Simulation summary

According to r²SCAN ΔSCF on r²SCAN+rVV10 geometries, an F atom (bonded to Ir of the surface; one of 2 alike) of reacted SF4 (split into F2OS (with O from the slab, on Ir) and 2 × F (on Ir)) on (2×2)-O_fcc/Ir(111) at θ_O = 0.25 (areal coverage of 0.98 per square nanometer) (remark: not checked against measurements; other products may be lower) has a F 1s binding energy plus the adsorbate-free surface's work function, minus the mean 1s binding energy of the inequivalent F atoms bonded to S in gaseous SF4 of -6.39 eV, an initial-state part of the F 1s shift (relative to F bonded to S in gaseous SF4, the mean over its unlike such atoms, after adding the adsorbate-free surface's work function) of -2.43 eV and a final-state (screening) part of the F 1s shift (relative to F bonded to S in gaseous SF4, the mean over its unlike such atoms, after adding the adsorbate-free surface's work function) of -3.96 eV.
According to HISS, the F-decorated N dangling bond at an Si–N–Si site close to the Si4O5N2-on-Si(001) interface (z = 3.7 Å into amorphous Si4O5N2, with z = 0 at interface 2) (remark: one site in one model; the site was built around H, so may be tight; a lower structure may be missing; not checked against measurements) has a dissociation energy for release of a free F atom, defect charge q = 0 in both initial and final states of 2.73 eV, a BE relative to gas-phase atomic F (EF − EV = 0 in Si, positive = favorable binding) of 2.73 eV, a dissociation energy to release a free F atom with the Fermi level at midgap of Si (positive if bound) of 2.29 eV and a binding energy referenced to a single F atom in vacuum (n-type limit with EF at the Si CBM, positive for exothermic binding) of 1.58 eV.
At the r²SCAN level, a Zn atom (neighbours O at 1.87 and 1.98 Å; nearest metal Ga at 2.96 Å; 1.67 Å from the defect) with the most spin in its sphere at an O vacancy (charge +1; the missing O was bonded to 2 In, 1 Ga and 1 Zn; nearest metals Zn at 1.7 Å, Ga at 1.9 Å, In at 2.3 Å, In at 2.7 Å and Zn at 3.8 Å) in amorphous InGaZnO4 of low density (5.53 g/cm³) (remark: a learned potential made the glass; this form is never the stable one in HSE06) shows a spin-up minus spin-down s-electron count in the atomic PAW sphere of 0.098 electrons, a p-projected spin density integrated over the atomic PAW sphere of 0.072 electrons and a nd↑ − nd↓ in the atom's PAW sphere of -0.008 electrons.
According to r²SCAN+rVV10, the reaction O-H* + Si2Cl6 → O-Si(SiCl3)Cl2* + HCl (first ligand exchange; SiCl3 = trichlorosilyl) on hydroxylated bixbyite In2O3(111), with 3.4 bridging OH per nm² (1.78 nm² cell) (remark: not checked against measurements; other bonds change too) has a ΔE_rxn from the separated reactants to the separated products of -1.15 eV.